compound & space group & case & functional & electron affinity (EA) [eV] \\
\hline
(010) HgZn$_{4}$S$_{2}$Te$_{3}$ surface & Cm & 6.2-Å-thick slab & HISS+SOC & 3.33 \\